formula  space group  functional  density of states within about 0.2 eV of the Fermi level [states/eV per atom]  mean Fermi velocity [10⁵ m/s]
TaAg3  Pm-3m  DFT (PBE)  1.785  2.211